DFT results

harmonic transition-state theory on r2SCAN+rVV10//rev-vdW-DF2 predicts that the reaction Al(CH3CH(CH2)CH3)3I* + Cu* → Al(CH3CH(CH2)CH3)2I* + Cu(CH3CH(CH2)CH3)* on Al/Cu-terminated θ-CuAl2(101) (remark: the same calculation in rev-vdW-DF2 missed its lab check on barriers) has a base-10 logarithm of the per-site forward rate constant in s⁻¹ at 200 °C and unit coverages of 3.8, a base-10 logarithm of the per-site forward rate constant in s⁻¹ at 300 °C and unit coverages of 5.3 and a base-10 logarithm of the per-site forward rate constant in s⁻¹ at 400 °C and unit coverages of 6.4.
r2SCAN molecular dynamics gives the recoil ejection of TiO from the surface of clean TiN(100) surface after addition of 8.4 O/nm² (TiO (bridging ligands included) given a 16.47 eV kick normal to and out of the surface, 1 Ti-N, 3 Ti-O and 1 O-Ti bonds to the surface, Ti lying 0.25 Å below the top atom, 0.71 nm² lateral cell, 0 K, one MD run) a ΔE_pot at 79.26 fs of 11.36 eV, a ΔE_pot at 100.94 fs of 11.59 eV and a ΔE_pot at 126.43 fs of 12.20 eV.
HSE06 (partly with r2SCAN force constants) + T-matrix and Boltzmann transport predicts that Ga substituting for Zn in ZnSe (charge state +1, free-carrier scattering neglected) (remark: the same calculation in r2SCAN missed its lab check on dopants that give free carriers; the defect's scattering is probably a little low) has a κ_lat(300 K) at a defect concentration of 1×10¹⁷ cm⁻³ of 17.5 W/m-K, a κph (T = 300 K, n_def = 1 × 10¹⁸ cm⁻³) of 17.5 W/m-K, a lattice thermal conductivity κl (300 K, 1e19 defects/cm³) of 17.4 W/m-K, a lattice thermal conductivity at 300 K for a defect concentration of 1 × 10²⁰ cm⁻³ of 16.3 W/m-K and a phononic thermal conductivity at 300 K with 1 × 10²¹ defects per cubic centimetre of 11.9 W/m-K.
r2SCAN predicts that an O atom (bonded to 1 Ga and 2 Zn; 2.71 Å from the defect) at an O vacancy with one H 2.2 Å away (charge -1; as H on metal; the missing O was bonded to 2 Ga and 2 Zn; the metals nearest to the vacant site are Ga at 1.4 Å, Ga at 1.6 Å, Zn at 2.1 Å, Zn at 2.6 Å and Zn at 2.7 Å) in amorphous Ga-Zn oxide (Ga:Zn = 1:1) (remark: not checked against measurements; a learned potential made the glass; metals trap two of the electrons; without the cell's charged background, about 0.2 eV higher per unit of positive charge; with the core hole its sign may differ) has an initial-state ΔBE(O 1s) vs. the O mean in the defect-free film of -0.33 eV and an initial-state O 1s core-level binding energy shift relative to the same atom in the defect-free structure of -0.08 eV.